| Crystal | Symmetry | Case | Theory | Remark | Result |
|---|---|---|---|---|---|
| CoH(PF₃)₂/Co(0001) adsorption system | - | - | RPBE//rev-vdW-DF2 | the same calculation in rev-vdW-DF2 missed its lab check; some starts fell apart, so it may be short-lived | formation energy (against Co(s), HF(g), PH3(g) and H2(g)) -2.73 eV |
| amorphous Al2SiO5 | - | one H2 molecule, at one cell's lowest site, centred 2.48 Å from the nearest atom of the undisturbed glass, closest contact H to O 2.30 Å | r²SCAN+rVV10 | not checked against measurements; a learned potential made the glass; bonds of the glass change; counted from a lower form of the glass | solution energy (from the free gas, negative if bound) 0.02 eV; zero-point correction to the solution energy 0.12 eV |
| Pca2₁ Hf₀.₅Zr₀.₅O₂ with 6.25% Y on cation sites, compensated by vacancies on 1.56% of O sites | - | clamped to the polar phase's (111) plane at +3% biaxial strain, in its own lowest orientation, one quasi-random Hf15Zr15Y2O63 cell | LDA | not checked against measurements | shortest edge of the pseudocubic cell 5.078 Å; middle edge of the pseudocubic cell 5.089 Å; longest edge of the pseudocubic cell 5.260 Å |
| alpha-Al₂O₃ | No. 167 | vacancy-Ge pair (V_O–Ge_Al), charge 0, spin 1/2, about C1 symmetry, nucleus: O with 3 Al at 1.82 to 1.93 Å and 1 Ge at 2.05 Å, 2.05 Å from the atom with the most spin | PBEsol on HSE06 geometries | - | isotropic ¹⁷O hyperfine coupling a -80.9 MHz; axial ¹⁷O hyperfine coupling b (A∥ = a + 2b) -11.4 MHz; quadrupole coupling eQVzz/h of ¹⁷O 1.96 MHz; net spin on the atom (in its Voronoi cell) 0.074 electrons |
| bare Cu(111) slab | - | reaction [C6H4N3]* + Hf(NMe2)4 → NMe2* + [C6H4N3]Hf(NMe2)3* (Hf(NMe2)4 = tetrakis(dimethylamido)hafnium) at a full inhibitor layer of benzotriazole (bound by benzotriazole → C6H4N3* + ½ H2; 4.7 per nm²), less one molecule per cell,, 1.48 nm² cell, gas at 10 Pa | transition-state theory on rev-vdW-DF2//r²SCAN+rVV10 | not checked against measurements; an unconfirmed saddle; the product can fall back, so it assumes a further step that takes 1 s; with estimated vibrations | log10 of the net rate per site in s⁻¹, ignoring competing reactions (150 °C) -30.4; log10 of the net rate per site in s⁻¹, ignoring competing reactions (250 °C) -28.1; log10 of the net rate per site in s⁻¹, ignoring competing reactions (350 °C) -26.6 |
| Nb | No. 229 | isolated 0.23 nm thick (110) slab, 1 atomic layer, 300 K, current along [1-1-1] | r2SCAN | not checked against measurements | ballistic conductance per width (Fermi level shifted by -0.2 eV) 6.74 G₀/nm; ballistic conductance per width (Fermi level shifted by -0.1 eV) 7.03 G₀/nm; ballistic conductance per width (Fermi level shifted by +0.1 eV) 7.61 G₀/nm; ballistic conductance per width (Fermi level shifted by +0.2 eV) 7.91 G₀/nm |
| amorphous phase of In-Ga-Zn-O with 2:1:1 cation stoichiometry | - | Zn atom (bonded to 4 O at 1.93 to 2.02 Å), defect-free, quenched sample 5 | r²SCAN with semicore states | such values missed their lab check; a learned potential made the glass | quadrupole coupling C_Q of ⁶⁷Zn -19.3 MHz |
| hydrogenated amorphous silicon carbonitride (a-SiCN:H, 21 at.% H, Si₄₆N₃₂C₂₆H₂₈ cell) | - | reaction Si-C + HF → Si-F + H-C of one molecule with one Si-C bond, at one 1.91 Å bond picked as typical, with the attacked Si bonded to 2 N and 2 C, and the leaving C to 4 Si at angles of 98°, 118° and 137° to the bond, in the product | r²SCAN+rVV10 | the glass is a bond-switching model; other bonds change too | Bader charge of the attacked Si 2.95 e; Bader charge of the leaving C -2.07 e; Bader charge of the molecule's F -0.88 e; Bader charge of the transferred H -0.01 e |
| subsurface H (interstitial) at stepped Mo(321) | - | the most weakly bound atom of an adsorbed layer of 10.8 H atoms/nm² (6 per cell), with the others left on the surface, most stable site 2.15 to 4.3 Å deep | BEEF-vdW on rescaled rev-vdW-DF2 geometries | the same calculation in rev-vdW-DF2 missed its lab check on pure metals | energy relative to H on the surface 1.25 eV |
| diffusion of the Si vacancy in bulk CoSi2 | - | - | rev-vdW-DF2 | the same calculation in r2SCAN missed its lab check | migration barrier 1.61 eV |
| the gas-phase dissociative electron attachment e⁻ + BiCl3 → BiCl2⁻ + Cl | - | - | CCSD(T)//ωB97X-D3(BJ) | not checked against measurements | thermochemical threshold energy at 0 K 0.63 eV |
| β-CuSe | - | r2SCAN structure, axes a < b < c | PBEsol + Boltzmann transport with a constant mean free path | the same calculation in r2SCAN missed its lab check; so anisotropic that a polycrystal's value can lie far from the mean | apparent carrier density from the size of the mean Hall coefficient at 295 K 1.09 ×10²² cm⁻³; Hall mobility at 295 K per nm of mean free path 2.35 cm²/(V s) |
| single aluminum atom adsorbed on the Al-terminated (101) facet of Al₃V in the D022 phase | - | ideal cut, lowest-energy termination | r²SCAN + transition-state theory with r²SCAN vibrations | this method missed its lab check on pure metals' adatoms; uses lower magnetic states in which it wasn't relaxed; this ideal face wouldn't be stable in equilibrium | log10 of the defect's own diffusion coefficient in cm²/s at 300 °C (along [010]) -8.8 |
| amorphous WO3 with 4.1 OH per nm² (a model of tungsten's native oxide), carrying the product of O-H* + Ru(EtCp)2 → O-Ru(EtCp)* + EtCpH | - | reaction Ru(EtCp)* + H2 → RuH(EtCp)* + H* (with that H on an atom that held the fragment), 1.46 nm² cell, gas at 10 Pa | transition-state theory on rev-vdW-DF2//r²SCAN+rVV10 | not checked against measurements; may be too low, as electrons probably enter the slab's coarsely sampled conduction band; one patch of a glass that a learned potential made; the product can fall back, so it assumes a further step that takes 1 s | log10 of the net rate per site in s⁻¹, ignoring competing reactions (150 °C) -16.5; log10 of the net rate per site in s⁻¹, ignoring competing reactions (250 °C) -15.3; log10 of the net rate per site in s⁻¹, ignoring competing reactions (350 °C) -14.6; log10 of the net rate per site in s⁻¹, ignoring competing reactions (450 °C) -14.0 |
| Cu2O(100) with 5.6 bridging OH per nm² (a model of copper's native oxide), carrying the product of O-H* + RuO4 → O-RuO3(OH)* | - | H2 adsorbed, 1.43 nm² cell | rev-vdW-DF2//r²SCAN+rVV10 | not checked against measurements; the precursor's own reaction is doubtful | molecular adsorption energy (negative if bound) -0.08 eV |
| low-density amorphous structure of InGaZnO₄ at 5.53 grams per cubic centimetre | - | Zn atom (bonded to 5 O; to 4 O without the defect; 3.23 Å from the defect) at an O vacancy (charge 0; the missing O was bonded to 1 In, 1 Ga and 1 Zn; nearest metals Zn at 2.2 Å, In at 2.2 Å, Ga at 2.6 Å, Zn at 3.2 Å and Zn at 3.3 Å) | r2SCAN | such values missed their lab check; a learned potential made the glass; it may ionize in a larger cell; the sign means little, as η is near 1 | quadrupole coupling C_Q of ⁶⁷Zn 21.8 MHz; field-gradient asymmetry η 0.93 |